Simulation summary

| compound | symmetry | system | theory | remark | γ$_{surf}$ [J/m^2] |
|---|---|---|---|---|---|
| tetragonal DyFe4Si2 | P4_2/mnm | (100) surface plane, 7.0-Å-thick slab | PBEsol | - | 2.43 |
| Ga$_{5}$As$_{4}$Sb | #119 | (100) slab, film 8.1 angstroms in thickness | SevenNet-0 (machine-learned potential) | - | 0.48 |
| MoCo$_{8}$ | #139 | (001) slab, film 3.5 angstroms in thickness | HSE12s | doubtful: it includes the strain energy of another functional's geometry | 1.33 |
| AgInSTe | #9 | (010) slab, film 4.3 angstroms in thickness | HSE06 | - | 0.27 |
| RuPtNiAl3 | P4mm | (110) surface, 4.3 Å film | r2SCAN+rVV10 | doubtful: it includes the strain energy of another functional's geometry | 2.14 |
| TiTaMo$_{3}$ | #42 | (010) slab, film 9.1 angstroms in thickness | r2SCAN+SOC | doubtful: it includes the strain energy of another functional's geometry | 2.62 |
| Bi$_{3}$InSe$_{6}$ | #36 | (100) slab, film 11.5 angstroms in thickness | PBEsol | - | 0.36 |
| LaAuIn | #62 | (010) slab, film 9.6 angstroms in thickness | PET-OMAD-S (machine-learned potential) | - | 0.89 |
| Pt$_{4}$NiAg | #123 | (110) slab, film 3.9 angstroms in thickness | EAM (force field) | - | 2.26 |
| ZrNi$_{4}$P$_{2}$ | #136 | (001) slab, film 8.9 angstroms in thickness | LDA | doubtful: it includes the strain energy of another functional's geometry | 2.47 |
| AgAuCuSn | #156 | (11$\bar{2}$0) slab, film 6.3 angstroms in thickness | rev-vdW-DF2 | doubtful: it includes the strain energy of another functional's geometry | 0.83 |
| Ni$_{8}$P | #139 | (100) slab, film 10.9 angstroms in thickness | HSE12s | doubtful: it includes the strain energy of another functional's geometry | 0.36 |
| Ta$_{3}$Nb$_{3}$Pt$_{2}$ | #155 | (10$\bar{1}$0) slab, film 10.5 angstroms in thickness | HSE06 | doubtful: it includes the strain energy of another functional's geometry | 2.78 |
| Y$_{2}$Ge$_{3}$N$_{4}$O$_{3}$ | #113 | (100) slab, film 11.7 angstroms in thickness | r2SCAN+D3(BJ) | - | 2.18 |
| TaNiP | #62 | (100) slab, film 9.1 angstroms in thickness | PET-OMat-S (machine-learned potential) | - | 2.33 |
| Pd$_{2}$Au$_{3}$Sn$_{2}$ | #12 | (010) slab, film 7.0 angstroms in thickness | PET-OMat-S (machine-learned potential) | - | 0.86 |
| BaMgS$_{2}$ | #62 | (001) slab, film 6.9 angstroms in thickness | HSE06 | - | 0.54 |
| ZrTiB$_{4}$ | #191 | (11$\bar{2}$0) slab, film 7.7 angstroms in thickness | GAM | doubtful: it includes the strain energy of another functional's geometry | 4.35 |
| PdIn2 | I4/mcm | (100) surface, 6.5 Å film | MACE-MPA-0 (machine-learned potential) | - | 0.74 |
| LaIrPtSi$_{2}$ | #129 | (100) slab, film 4.2 angstroms in thickness | N12-SX | doubtful: it includes the strain energy of another functional's geometry | 1.96 |
| Cd$_{2}$ZnS$_{2}$Te | #8 | (010) slab, film 4.1 angstroms in thickness | BEEF-vdW | doubtful: it includes the strain energy of another functional's geometry | 0.25 |
| WTaAs$_{3}$ | #12 | (100) slab, film 11.0 angstroms in thickness | vdW-DF3-opt1 | doubtful: it includes the strain energy of another functional's geometry | 0.88 |
| V$_{2}$GaC MAX phase | - | (10$\bar{1}$0) slab, film 7.5 angstroms in thickness | PBEsol | - | 3.23 |
| IrRh$_{2}$Pt | #166 | (11$\bar{2}$0) slab, film 4.1 angstroms in thickness | vdW-DF-cx | doubtful: it includes the strain energy of another functional's geometry | 3.23 |
| Pt2Ga2Al | P-3m1 | (11-20) surface, 12.7 Å film | HSE12 | doubtful: it includes the strain energy of another functional's geometry | 1.35 |
| RbSbF$_{3}$Br | #2 | (010) slab, film 20.4 angstroms in thickness | SOGGA | doubtful: it includes the strain energy of another functional's geometry | 0.16 |
| Zr$_{4}$SnC$_{2}$Sb | #187 | (11$\bar{2}$0) slab, film 8.4 angstroms in thickness | MS0 | doubtful: it includes the strain energy of another functional's geometry | 1.83 |
| Ba$_{2}$CN$_{2}$Br$_{2}$ | #12 | (010) slab, film 9.2 angstroms in thickness | LDA | doubtful: it includes the strain energy of another functional's geometry | 0.44 |
| BaSrPt | #216 | (110) slab, film 21.0 angstroms in thickness | HSE06 | doubtful: it includes the strain energy of another functional's geometry | 0.40 |
| GaAsO$_{4}$ | #20 | (110) slab, film 5.0 angstroms in thickness | r²SCAN | - | 0.53 |
| Pd2NiTe4 | C2/m | (110) surface, 7.6 Å film | PBEsol | - | 0.50 |
| Nb$_{2}$VSi$_{2}$ | #127 | (101) slab, film 12.4 angstroms in thickness | r2SCAN+SOC | - | 2.60 |